Calculated properties

Crystal	Case	Functional	Remark	Optical effective mass of the conduction electrons [mₑ]	Unscreened free-carrier plasma energy [eV]
P63mc ZnO containing 1.2×10²¹ cm⁻³ of Ge_Zn substitutional defects (2.78% of Zn sites)	neutral dopants arranged periodically, fixed undoped r2SCAN cell, without spin-orbit interaction	DFT (r2SCAN)	the same calculation in HSE06 missed its lab check	0.574	2.38
SnO2:As (P42/mnm, 4.17% of the Sn sublattice, [As] = 1.1×10²¹ cm⁻³)	neutral dopants arranged periodically, fixed undoped r2SCAN cell, without spin-orbit interaction	LAK on r2SCAN geometries	the same calculation in HSE06 missed its lab check; the mass is rough, as the band is strongly mixed	0.437	1.90